Within r2SCAN + T-matrix and Boltzmann transport, a vacancy on O's site in corundum-type gallia (neutral, 1e20 defects/cm³, averaged over directions) (remark: this method missed its lab check; may not be converged in the phonon mesh; the change in the bonds probably reaches beyond the atoms calculated; a lower structure may have been missed; this charge state may not be the stable one) is found to have a reduction of the lattice thermal conductivity at 300 K of 15 % and an added thermal resistivity at 300 K of 11 m K/kW. Within PBEsol (partly with r2SCAN force constants) + T-matrix and Boltzmann transport, Ni on Si's site in 4H-SiC [P63mc] (4H polytype, hexagonal (h) Si site, charge -1, 3 unpaired electrons, no free-carrier scattering, 1e20 defects/cm³, averaged over directions) (remark: the same calculation in r2SCAN missed its lab check on dopants that give free carriers; the defect's scattering is probably a little low; leaves out scattering by the defect's spin or reorientation; from a small supercell, whose images affect the defect strongly) is found to have a reduction of the lattice thermal conductivity at 300 K of 52 % and an added thermal resistivity at 300 K of 2.5 m K/kW. Within r2SCAN + T-matrix and Boltzmann transport, the Mn$_{\mathrm{Al}}$ defect in corundum (aluminium oxide) (charge +1, 3 unpaired electrons, no free-carrier scattering, 1e20 defects/cm³, averaged over directions) (remark: this method missed its lab check on dopants that give free carriers; the defect's scattering is probably a little low; leaves out scattering by the defect's spin or reorientation) is found to have a reduction of the lattice thermal conductivity at 300 K of 8.2 % and an added thermal resistivity at 300 K of 2.3 m K/kW. Within HSE06 (partly with r2SCAN force constants) + T-matrix and Boltzmann transport, the Na$_{\mathrm{In}}$ defect in bixbyite indium sesquioxide [#206] (C2-symmetric In site, neutral, 1e20 defects/cm³) (remark: the same calculation in r2SCAN missed its lab check) is found to have a reduction of the lattice thermal conductivity at 300 K of 17 % and an added thermal resistivity at 300 K of 16 m K/kW. V on C's site in C [Fd-3m] (charge -1, 2 unpaired electrons, no free-carrier scattering, 1e20 defects/cm³) was studied in HSE06 (partly with r2SCAN force constants) + T-matrix and Boltzmann transport (remark: the same calculation in r2SCAN missed its lab check on dopants that give free carriers; leaves out scattering by the defect's spin or reorientation; from a small supercell, whose images affect the defect strongly), where its reduction of the lattice thermal conductivity at 300 K equals 77 % and its added thermal resistivity at 300 K equals 1.3 m K/kW. Within HSE06 (partly with r2SCAN force constants) + T-matrix and Boltzmann transport, Hg on Ga's site in wurtzite GaN [P63mc] (charge -1, no free-carrier scattering, 1e20 defects/cm³, averaged over directions) (remark: the same calculation in r2SCAN missed its lab check on dopants that give free carriers; the defect's scattering is probably a little low; from a small supercell, whose images affect the defect strongly) is found to have a reduction of the lattice thermal conductivity at 300 K of 61 % and an added thermal resistivity at 300 K of 6.5 m K/kW. Within r2SCAN + T-matrix and Boltzmann transport, the F$_{\mathrm{i}}$ defect in zincblende indium(III) phosphide [#216] (charge -1, no free-carrier scattering, 1e20 defects/cm³) (remark: this method missed its lab check on dopants that give free carriers; the defect's scattering is probably a little low) is found to have a reduction of the lattice thermal conductivity at 300 K of 45 % and an added thermal resistivity at 300 K of 13 m K/kW. Within r2SCAN + T-matrix and Boltzmann transport, the Te$_{\mathrm{Ge}}$ defect in germanium-I (charge +2, no free-carrier scattering, 1e20 defects/cm³) (remark: this method missed its lab check on dopants that give free carriers) is found to have a reduction of the lattice thermal conductivity at 300 K of 28 % and an added thermal resistivity at 300 K of 6.4 m K/kW. Within r2SCAN + T-matrix and Boltzmann transport, the Te$_{\mathrm{Sb}}$ defect in zincblende gallium antimonide (charge +1, no free-carrier scattering, 1e20 defects/cm³) (remark: this method missed its lab check on dopants that give free carriers; the defect's scattering is probably a little low) is found to have a reduction of the lattice thermal conductivity at 300 K of 11 % and an added thermal resistivity at 300 K of 3.4 m K/kW. Within PBEsol (partly with r2SCAN force constants) + T-matrix and Boltzmann transport, the Fe$_{\mathrm{In}}$ defect in indium gallium zinc oxide (ZnInGaO$_4$) [#160] (ordered model, neutral, 5 unpaired electrons, 1e20 defects/cm³, averaged over directions) (remark: the same calculation in r2SCAN missed its lab check; leaves out scattering by the defect's spin or reorientation; the real, disordered material conducts heat much less well; probably a little high, from the phonon mesh) is found to have a reduction of the lattice thermal conductivity at 300 K of 5.1 % and an added thermal resistivity at 300 K of 2.3 m K/kW. Within PBEsol (partly with r2SCAN force constants) + T-matrix and Boltzmann transport, the N$_{\mathrm{P}}$ defect in cubic boron phosphide (neutral, 1e20 defects/cm³) (remark: the same calculation in r2SCAN missed its lab check) is found to have a reduction of the lattice thermal conductivity at 300 K of 25 % and an added thermal resistivity at 300 K of 0.68 m K/kW. Within r2SCAN + T-matrix and Boltzmann transport, Na on Al's site in zinc-blende AlP [F-43m] (charge -2, no free-carrier scattering, 1e20 defects/cm³) (remark: this method missed its lab check on dopants that give free carriers; the defect's scattering is probably a little low) is found to have a reduction of the lattice thermal conductivity at 300 K of 56 % and an added thermal resistivity at 300 K of 12 m K/kW. The Hf$_{\mathrm{Al}}$ defect in w-aluminum nitride (charge +1, no free-carrier scattering, 1e20 defects/cm³, averaged over directions) was studied in PBEsol (partly with r2SCAN force constants) + T-matrix and Boltzmann transport (remark: the same calculation in r2SCAN missed its lab check on dopants that give free carriers; the defect's scattering is probably a little low), where its reduction of the lattice thermal conductivity at 300 K equals 66 % and its added thermal resistivity at 300 K equals 6.3 m K/kW. The Sb$_{\mathrm{Al}}$ defect in zincblende aluminum arsenide (charge +2, no free-carrier scattering, 1e20 defects/cm³) was studied in HSE06 (partly with r2SCAN force constants) + T-matrix and Boltzmann transport (remark: the same calculation in r2SCAN missed its lab check on dopants that give free carriers; the defect's scattering is probably a little low; from a small supercell, whose images affect the defect strongly), where its reduction of the lattice thermal conductivity at 300 K equals 64 % and its added thermal resistivity at 300 K equals 18 m K/kW. Within HSE06 (partly with r2SCAN force constants) + T-matrix and Boltzmann transport, the B$_{\mathrm{O}}$ defect in magnesia (MgO) [#225] (charge +3, B relaxed off the site, like an interstitial beside a vacancy, no free-carrier scattering, 1e20 defects/cm³) (remark: the same calculation in r2SCAN missed its lab check on dopants that give free carriers; the defect's scattering is probably a little low) is found to have a reduction of the lattice thermal conductivity at 300 K of 36 % and an added thermal resistivity at 300 K of 10 m K/kW. Within HSE06 (partly with r2SCAN force constants) + T-matrix and Boltzmann transport, the Zn$_{\mathrm{i}}$ defect in β-silicon nitride (charge +2, no free-carrier scattering, 1e20 defects/cm³, averaged over directions) (remark: the same calculation in r2SCAN missed its lab check on dopants that give free carriers; the defect's scattering is probably a little low; this method makes the pure crystal's conductivity far too high; a defect's relative effect may be much too large; rough, as an atom is too loosely held to be harmonic) is found to have a reduction of the lattice thermal conductivity at 300 K of 37 %.